gaseous Ir(C7H9O2)3 (C7H9O2 has SMILES CC(=O)C1=C([O-])CCC1), from the crystal with space group P21/c, 4 formula units per primitive cell, hypothetical packing copied from the Al analogue / rev-vdW-DF2 / dipole moment: 0.26 D / mean distance between bonded iridium and oxygen atoms: 2.021 Å
gaseous ZrCl4(py), py: pyridine / PBE0-D3(BJ) / dipole moment: 7.77 D / HOMO energy level: -8.52 eV / calculated HOMO-LUMO energy gap: 6.00 eV / E_ZPE: 252.7 kJ mol⁻¹ / standard absolute molar entropy, 298 K: 493 J/(mol K) / ω of the strongest IR band (harmonic): 400 cm^-1
gaseous InMe(NH3), name: ammine(methyl)indium / ωB97M-V without VV10//ωB97X-D3(BJ) / dipole moment: 3.49 D
an isolated pair of neutral He and Ta atoms, lowest electronic state found, positive if the Ta end is positive / scalar-relativistic r²SCAN / dipole at 1.4 Å internuclear separation: -0.57 D / dipole at 1.5 Å internuclear separation: -0.86 D / dipole at 1.6 Å internuclear separation: -0.29 D / dipole at 1.8 Å internuclear separation: -0.51 D / dipole at 2 Å internuclear separation: -1.39 D / dipole at 2.2 Å internuclear separation: -1.26 D
gaseous GeBr3 / PBE0-D3(BJ) / dipole moment: 0.86 D / HOMO energy level: -7.28 eV / calculated HOMO-LUMO energy gap: 2.60 eV / E_ZPE: 6.8 kJ mol⁻¹ / standard absolute molar entropy, 298 K: 367 J/(mol K) / ω of the strongest IR band (harmonic): 307 cm^-1
gaseous Ta(OMe)4, name: tetramethoxotantalum / ωB97M-V without VV10//ωB97X-D3(BJ) / dipole moment: 1.50 D
gaseous [Li(OiPr)]2 / PBE0-D3(BJ) / dipole moment: 0.01 D / HOMO energy level: -6.20 eV / calculated HOMO-LUMO energy gap: 5.68 eV / E_ZPE: 519.9 kJ mol⁻¹ / standard absolute molar entropy, 298 K: 468 J/(mol K) / ω of the strongest IR band (harmonic): 1221 cm^-1
pair of neutral He and Ga atoms in vacuum, μ < 0 if Ga is δ−, lowest-energy electronic solution found / scalar-relativistic r²SCAN / dipole at 2.2 Å internuclear separation: -0.51 D / dipole at 2.4 Å internuclear separation: -0.34 D / dipole at 2.6 Å internuclear separation: -0.22 D / dipole at 2.8 Å internuclear separation: -0.14 D
gaseous PtH(CH3)2Cp / ωB97X-D3(BJ) / dipole moment: 1.45 D
gaseous SnCl, name: tin monochloride / ωB97M-V without VV10//ωB97X-D3(BJ) / dipole moment: 2.60 D
pair of neutral Zn and Ge atoms in vacuum, μ < 0 if Ge is δ−, lowest-energy electronic solution found / scalar-relativistic r²SCAN / dipole at 0.6 Å internuclear separation: 0.99 D / dipole at 0.7 Å internuclear separation: 0.55 D / dipole at 0.8 Å internuclear separation: -0.24 D / dipole at 0.9 Å internuclear separation: 0.18 D / dipole at 1 Å internuclear separation: 0.01 D / dipole at 1.1 Å internuclear separation: 0.40 D
gaseous Ni(CO)4 / PBE0-D3(BJ) / dipole moment: 0.00 D / HOMO energy level: -7.74 eV / calculated HOMO-LUMO energy gap: 6.72 eV / E_ZPE: 84.7 kJ mol⁻¹ / standard absolute molar entropy, 298 K: 394 J/(mol K) / ω of the strongest IR band (harmonic): 2148 cm^-1